Simulation summary

Calculations on a Ga atom (bonded to 4 O; 3.31 Å from the defect) at interstitial H (charge -1; as a hydroxyl; nearest metals Ga at 2.4 Å, In at 2.6 Å, Ga at 2.6 Å, In at 3.0 Å and Zn at 3.1 Å) in non-crystalline In–Ga–Zn oxide with [In]:[Ga]:[Zn] = 2:3:1 with LAK on r2SCAN geometries (remark: such values missed their lab check; a learned potential made the glass; metals trap two of the electrons, and in HSE06 such forms are almost never as stable as charge +1) yield a ⁷¹Ga C_Q of 17.4 MHz.
Calculations on Pd2Be [I4/mmm] with PBEsol + Boltzmann transport (remark: the same calculation in r2SCAN missed its lab check) yield an electrical resistivity due to phonon scattering at 673 K, current along a of 7.16 μΩ cm, a ρc(673 K), phonon-limited of 12.4 μΩ cm and a direction-averaged phonon-limited resistivity at 673 K of 8.34 μΩ cm.
Calculations on Os vacancy in Os2Al3 [I4/mmm] with DFT-PBEsol (remark: the same calculation in r2SCAN missed its lab check on diffusion in compounds; a lower path may exist; uses lower magnetic states in which it wasn't relaxed) yield a migration barrier perpendicular to the c axis of 2.35 eV and a basal-plane diffusion activation energy Q, E_f + Em, stoichiometric composition at 300 °C of 4.20 eV.
With ωB97X-D3(BJ), we obtain for gaseous Ta(NtBu)F3⁺ (doublet, cation of: (tert-butylimido)trifluorotantalum) a ZPE correction of 3.606 eV.
Calculations on BaZn5 [Cmcm] (r2SCAN structure, axes c < b < a) with r2SCAN + SOC yield a ballistic-limit conductance per cross-sectional area, current crossing the (001) plane of 0.441 ×10¹⁵ S/m², a ballistic-limit conductance per cross-sectional area, current crossing the (100) plane of 0.323 ×10¹⁵ S/m², a ballistic-limit conductance per cross-sectional area, current crossing the (010) plane of 0.372 ×10¹⁵ S/m², a ballistic-limit conductance per cross-sectional area, current crossing the (110) plane of 0.353 ×10¹⁵ S/m², a ballistic-limit conductance per cross-sectional area, current crossing the (101) plane of 0.425 ×10¹⁵ S/m² and a ballistic-limit conductance per cross-sectional area, current crossing the (011) plane of 0.425 ×10¹⁵ S/m².
With r2SCAN+rVV10, we obtain for a single Ru adatom on a pseudomorphic W monolayer on Ru(0001) (remark: the added element's arrangement is assumed) an adatom–W bond length (shortest) at the lowest-barrier diffusion transition state of 2.37 Å, a height above the topmost atom of the clean surface at the saddle point of the lowest-barrier hop of 1.84 Å, a QTAIM (Bader) charge at the saddle point of the lowest-barrier hop of -0.55 e and an abs(ms) of the adatom from Hirshfeld partitioning, saddle point of the lowest-barrier hop of 0.00 Bohr magnetons.
With DFT-r2SCAN, we obtain for an In atom (bonded to 5 O; 3.91 Å from the defect) at interstitial H (charge -1; as a hydroxyl; nearest metals In at 2.6 Å, In at 2.6 Å, In at 2.8 Å, In at 2.9 Å and In at 3.0 Å) in amorphous form of In2O3 (remark: not checked against measurements; a learned potential made the glass; it may ionize in a larger cell; metals trap two of the electrons, and in HSE06 such forms are almost never as stable as charge +1; includes a lasting rearrangement of the glass; without the cell's charged background, about 0.2 eV higher per unit of positive charge; with the core hole its sign may differ) an In 1s XPS binding energy shift (initial-state approximation) referenced to the mean of all In sites in the defect-free film of 0.23 eV and an initial-state indium 1s core-electron binding energy minus that of the same atom without the defect of 0.10 eV.
With r2SCAN+rVV10//rev-vdW-DF2, we obtain for the reaction SiI2N(CH3)2* → N(CH3)2* + SiI2* on Si-terminated tetragonal MoSi2(112) (remark: the same calculation in rev-vdW-DF2 missed its lab check) an ETS − EIS, with the adsorbed reactant as initial state of 0.30 eV.
With DFT-HSE06, we obtain for wurtzite-structure Zn0.67Mg0.33O with 8.33% cation-site occupancy by indium and 4.17% charge-compensating metal-site vacancies (stress-free, Zn26Mg16In4O48 SQS supercell, one configuration) (remark: not checked against measurements) a piezoelectrically stiffened longitudinal sound velocity along the c axis of 5.83 km s⁻¹.
With HSE06 on r2SCAN+rVV10 geometries, we obtain for wurtzite GaN with Mg on 8.33% of the cation sites and Si on 8.33% of the cation sites (stress-free, one quasi-random Ga40Mg4Si4N48 cell) (remark: this method missed its lab check) a theoretical band gap (counting any defect levels) of 3.15 eV.
With transition-state theory on rev-vdW-DF2//r2SCAN+rVV10, we obtain for the reaction AsH3 → AsH2* + H* on bare Si(100) slab with buckled Si–Si dimers in p(2×2) periodicity (1.18 nm² surface unit cell, gas-phase pressure of 10 Pa) (remark: this method missed its lab check on sticking probabilities; a lower path may exist) an Ea(from adsorbed state, 250 °C) in the Arrhenius rate law of 0.17 eV, a decadic logarithm of the rate coefficient in s⁻¹ for reaction out of the adsorbed state at 250 °C of 10.8, a log10 of the reverse rate constant in s⁻¹ at 250 °C of 0.2 and a decadic logarithm of the reaction probability per incident molecule at 250 °C of 0.0.
With HSE06 on r2SCAN+rVV10 geometries, we obtain for monolayer GaSe-type AlS on a polar monolayer of CuInP2S6 (√3×√3 on 1×1 cells, rotated by 30°, the polar layer strained to fit, as the polar layer's dipole switches from away from GaSe-type AlS to toward it) (remark: not checked against measurements) a change in the valence band offset (GaSe-type AlS's edge minus the polar layer's) of -0.531 eV, a change in the conduction band offset (GaSe-type AlS's edge minus the polar layer's) of -0.677 eV and a change in the mean electrostatic potential at GaSe-type AlS's atoms relative to the polar layer's of 0.582 V.
With r2SCAN+rVV10, we obtain for a short-circuited metal-insulator-metal stack (metal: Pd(111), insulator: wurtzite AlN(0001)) (8 cation planes thick, fcc Pd strained to fit the film, abrupt single-domain model, at the interface that the polarization points toward) (remark: not checked against measurements) an interfacial separation (outermost film cations to first electrode plane) of 2.29 Å, a buckling Δz of the first electrode plane of 0.12 Å, a σ_Bader (electrode half next to the interface) of -6.36 e/nm², an average net charge on the film's outermost nitrogen atoms from Bader analysis of -2.35 e and a maximum protrusion of film nitrogen beyond the film's outermost cations of -0.62 Å.
With RPA on r2SCAN's orbitals, we obtain for amorphous BN (sp²-bonded) containing one interstitial Li atom (charge state +1, averaged over cells) (remark: not checked against measurements; the glass is a bond-switching model; from 1 of 3 cells) a migration-barrier difference from r2SCAN for moving 10 Å out of the lowest-energy site of -0.01 eV.
Calculations on individual Ru atom on a free-standing 1H-WSe2 membrane with a defect cut from its upper face by removing one W and three Se atoms bonded to it (adsorbed from above) with r2SCAN+rVV10 (remark: this method missed its lab check) yield a h above the central plane of the sheet of -0.04 Å.
With DFT-r2SCAN, we obtain for an O atom (bonded to 2 In, 1 Ga and 1 Zn; 3.44 Å from the defect) at an O vacancy holding one H (charge +1; as H on metal; the missing O was bonded to 1 In, 1 Ga and 2 Zn; nearest metals Zn at 1.8 Å, Zn at 2.1 Å, In at 2.5 Å, Ga at 2.9 Å and Zn at 3.4 Å) in non-crystalline In–Ga–Zn oxide with [In]:[Ga]:[Zn] = 4:2:3 (remark: not checked against measurements; a learned potential made the glass; without the cell's charged background, about 0.2 eV higher per unit of positive charge; with the core hole its sign may differ) an O 1s XPS binding energy shift (initial-state approximation) referenced to the mean of all O sites in the defect-free film of 0.82 eV and an initial-state oxygen 1s core-electron binding energy minus that of the same atom without the defect of -0.12 eV.